Calculated properties

gaseous RuH(PF3)4, name: hydridotetrakis(trifluorophosphine)ruthenium by binary-encounter-Bethe (BEB) theory on Hartree-Fock orbitals with an ωB97M-V threshold (remark: not checked against measurements; Hartree-Fock's electronic state may differ from DFT's) -> total electron-impact ionization cross section at 70 eV 21.9 Å², total electron-impact ionization cross section at 100 eV 23.5 Å², total electron-impact ionization cross section at 200 eV 21.6 Å², total electron-impact ionization cross section at 500 eV 14.2 Å², total electron-impact ionization cross section at 1000 eV 9.06 Å²